When a neutral Ni vacancy (next to 8 Al, 1 Co and 5 Ni) in Ru2CoNi3Al6 (space group P4mm) (48-atom cell) is calculated with r2SCAN+rVV10, the density of states within about 0.4 eV of the Fermi level is 0.412 states/eV per atom.

We ran GGA-PBEsol on Ni-site Co (CoNi) (6-fold site) in La7Ni16 (space group No. 42) (on 1 of 32 sublattice sites) and found that its density of states within about 0.4 eV of the Fermi level is 0.677 states/eV per atom.

We ran MS-B86bl on Au2CuSn3 (space group No. 63) and found that its density of states within about 0.4 eV of the Fermi level is 0.375 states/eV per atom.

When Ba2SSe5Y4 (space group No. 12) is calculated with GGA-PBEsol, the density of states within about 0.4 eV of the Fermi level is 0.375 states/eV per atom and the energy of mixing from BaY2S3 and BaY2Se3 in the P-3m1 structure is -4.608 meV/atom.

When Au-site Pt (PtAu) in Al3Au2Y3 (space group No. 189) (Pt doping level: 16.7%) is calculated with GGA-PBEsol, the density of states within about 0.4 eV of the Fermi level is 0.622 states/eV per atom.

When a neutral vacant Hf site (VHf) in C3Hf2NTi2 (space group No. 166) (calculated in a cell of 32 atoms) is calculated with HSE, the density of states within about 0.4 eV of the Fermi level is 0.192 states/eV per atom.

We ran LDA on Ba3MgO (space group Pm-3m) and found that its density of states within about 0.4 eV of the Fermi level is 0.964 states/eV per atom.

When Rh-site Fe (FeRh) in Pt3Rh (space group No. 139) (on 1 of 8 sublattice sites) is calculated with r²SCAN (remark: doubtful), the density of states within about 0.4 eV of the Fermi level is 1.248 states/eV per atom and the net spin moment of the cell is 18.05 μB.

When a neutral B interstitial defect (B(i)) in CaCu2Mg2 (space group No. 12) (calculated in a cell of 45 atoms) is calculated with vdW-DF3-opt2, the density of states within about 0.4 eV of the Fermi level is 0.467 states/eV per atom.

When Ca2P3Pd2Pt2 (space group No. 119) is calculated with HISS, the density of states within about 0.4 eV of the Fermi level is 0.235 states/eV per atom.

We ran r2SCAN+rVV10 on W-site Ga (GaW) (10-fold site) in NbS3TeW (space group No. 25) (on 1 of 4 sublattice sites) and found that its density of states within about 0.4 eV of the Fermi level is 0.283 states/eV per atom.

We ran GGA-PBEsol on Fe3Ni7Pt2 (space group No. 123) and found that its density of states within about 0.4 eV of the Fermi level is 0.915 states/eV per atom, its spin polarisation near the Fermi level is -54.95 % and its largest spin moment on one atom is 3.010 μB.

When a neutral vacant S site (VS) (site 1 of 3) in Pt2S3Se5Ti2 (space group No. 6) (calculated in a cell of 24 atoms) is calculated with LDA, the density of states within about 0.4 eV of the Fermi level is 0.402 states/eV per atom.

When TiAuIn2 (space group P4/mmm) is calculated with GGA-PBEsol, the density of states within about 0.4 eV of the Fermi level is 0.538 states/eV per atom.

We ran GGA-PBEsol on Sb-site Se (SeSb) in As5In7Sb2 (space group No. 12) (on 1 of 4 sublattice sites) and found that its density of states within about 0.4 eV of the Fermi level is 0.470 states/eV per atom.

When HfN3Zr2 (space group No. 11) is calculated with rev-vdW-DF2, the density of states within about 0.4 eV of the Fermi level is 0.319 states/eV per atom.